r2SCAN molecular dynamics run on amorphous InGaZnO₄ (bare surface), one impact of a neutral 5 eV Cl atom, 0° incidence, aim 0.1 Å from the highest In atom, line of flight 1.69 Å from O at 0 Å and 0.10 Å from In at −1.2 Å relative to the top, T_slab = 0 K (remark: one trajectory, not a mean; a learned potential made the glass) finished: peak recoil kinetic energy of any single Zn atom in the slab = 0.10 eV